DFT results

| formula | space group | system | functional | result |
|---|---|---|---|---|
| Ba2K3NpS6 | C2/m | - | r2SCAN+rVV10 | mean Bader charge on potassium atoms 0.81 e; mean Bader charge on barium atoms 1.46 e; mean Bader charge on neptunium atoms 2.08 e; mean Bader charge on sulfur atoms -1.24 e |
| C21H30CuF6Sb | R3 | - | r2SCAN+rVV10 | splitting of the top two valence bands 0.00 eV |
| Cs2H6NaV | P-3m1 | - | DFT (r2SCAN) | shortest V–H bond length 1.82 Å; shortest Na–H bond length 2.29 Å; shortest Cs–H bond length 3.19 Å |
| S12Sn5Ti3 | Pm | 119Sn Mössbauer spectrum | r2SCAN+rVV10 | average Mössbauer isomer shift (IS) referenced to CaSnO3 or SnO2 2.90 mm/s |
| Cr3GeNa3O8 | R-3m | - | r2SCAN+U | atomic volume 10.8 Å³ per atom |
| C3V2Zn3Zr4 | C2/c | - | DFT (r2SCAN) | density of states at the Fermi level 0.47 per eV per atom |
| Ni3Pt4Ti | I4/mmm | - | DFT (r2SCAN) | volume-normalized absorption cross section of a small nanosphere in water (400–700 nm) 9.6 μm²/μm³; volume-normalized absorption cross section of a small nanosphere in water (700–1350 nm) 3.3 μm²/μm³ |
| Ba4P2Se | I4_1/amd | - | r2SCAN+rVV10 | hole effective mass in the ab plane 1.4 m_e; effective hole mass along the crystallographic c axis 2.6 m_e |